Calculations on europium on the strontium site (Eu_Sr) in Sr₂MgRhO₆ (R-3, rhombohedral) (1 in 6) with DFT-PBEsol (remark: not the ground state; doubtful) yield a lattice parameter a of 5.558 Å, a length of lattice vector c of 13.34 Å, an average distance from the impurity site to the 12 nearest atoms of 2.728 Å and an atomic volume change ΔΩ/Ω_0 of -0.708 %.
Calculations on Mg₂Cd₃S₄Te (R3m, rhombohedral) with hybrid DFT (HSE06) yield a lattice parameter a of 4.203 Å, a length of lattice vector c of 51.70 Å, a mass per unit volume of 4.042 g/cm3, a mean nearest-neighbour distance of 2.538 Å and a shortest interatomic distance of 2.445 Å.